{"formula": "MnAlSi", "sg": "I4mm", "xc": "r2SCAN meta-GGA", "ε∞ (r2SCAN)": 18.95}